DFT results

According to r²SCAN+U, Cu₂HfTa₂WO₁₁ in C2/c (temperature: 300) has a lattice thermal conductivity along the most conductive direction at 300 K (BTE, r2SCAN+U) of 3.21 W/(m·K), an average lattice thermal conductivity of the isotopically pure crystal at 300 K (BTE, r2SCAN+U) of 2.58 W/(m·K), a relative weight of four-phonon processes in the scattering of heat-conducting phonons at 300 K (r2SCAN+U Boltzmann transport) of 13.4 %, a r2SCAN+U BTE phonon MFP at 50% thermal conductivity accumulation at 300 K of 9.1 nm, a BTE-calculated LTC along the a axis at 300 K using r2SCAN+U of 2.39 W/(m·K) and a r2SCAN+U phonon thermal conductivity in the b direction at 300 K from the Boltzmann transport equation of 2.16 W/(m·K).

At the ensemble Monte Carlo (on r²SCAN's valleys corrected by HSE06, with an input set by hand) level, wurtzite MgS in P63mc (bands: hse06, direction: fastest, kelvin: 600, field: 100, length: 50, height: 1.75) (remark: with an input chosen by hand) shows an average electron transit velocity for the first 50 nm traveled in a 100 kV/cm field at 600 K of 0.69 10⁷ cm/s and an electron mobility parallel to the electric field at 600 K (Monte Carlo) of 80 cm²/(V s).

According to DFT-r2SCAN, Co₇ZnB₄ in Amm2 has a bulk modulus of 246 GPa.

According to DFT-r2SCAN, Ca₃FeN₃ in P6₃/m has a modulus of rigidity of 49 GPa and a Young's modulus E of 124 GPa.

At the Boltzmann equation in PET-OMat, on a structure that the potential relaxed and DFT didn't level, CsGdO₂ in P6₃/mmc (temperature: 300) shows a ratio of coherences' conductivity κ_C to total lattice thermal conductivity at 300 K (Boltzmann equation, machine-learned force field) of 4.96 %, a MLIP-BTE ratio of four-phonon to total scattering for heat-conducting modes at T = 300 K of 11.3 %, a Λ_50 at 300 K (phonon BTE, MLIP) of 15.6 nm, a phonon thermal conductivity along a at 300 K from the BTE with MLIP force constants of 4.63 W/(m·K), a lattice thermal conductivity along the b axis at 300 K from the Boltzmann transport equation with a machine-learning potential of 4.63 W/(m·K) and a κ_L along c at 300 K (MLIP-BTE) of 2.62 W/(m·K).

According to r²SCAN+rVV10, HfSnGeS₄ in Pnma has a magnetic moment of 0.00 μB/atom.

According to DFT-HSE06, AgInSeS in I2₁2₁2₁ has a calculated band gap of 1.25 eV.

At the r²SCAN+rVV10 level, Cd₄Mn₅Te₉ in I4̄m2 shows a volume of 32.5 Å^3/atom.

At the Boltzmann equation in r²SCAN+rVV10 level, ordered In₀.₅Ga₀.₅As in Pna2₁ shows a fractional contribution of intermode tunnelling to κ_ph at T = 300 K from the phonon Boltzmann equation in r2SCAN of 0.85 %, a r2SCAN Boltzmann-transport lattice thermal conductivity anisotropy (highest/lowest direction) at 300 K of 1.06, a lowest directional κ_L at 300 K (r2SCAN, phonon BTE) of 14.26 W/(m·K), a r2SCAN BTE mode-averaged phonon linewidth normalized by frequency at 300 K of 0.81 % and a r²SCAN+rVV10 κ_l,avg at T = 300 K of 14.7 W/(m·K). As measured, In0.5Ga0.5As (alloy, F-43m) has a thermal conductivity of 0.05 W/(cm K), or 5 W/(m K) (polycrystal, lattice part, minimum of the alloy series).

At the an independent-particle absorption spectrum (r²SCAN, shifted to HSE06's gap) level, mercurous tungstate in P2₁/c shows a calculated absorption onset relative to the band gap of 0.19 eV, a birefringence at a wavelength of 589 nm of 0.608 and a refractive index at 589 nm of 2.40.

According to DFT-HSE06, Tl₄Te₂SeS in Pmc2₁ has a calculated lowest direct bandgap of 1.04 eV.

At the DFT-r2SCAN level, the (101̄4) surface plane of IrAlSi₆ in R3̄m shows an E_surf of 1.39 J/m2.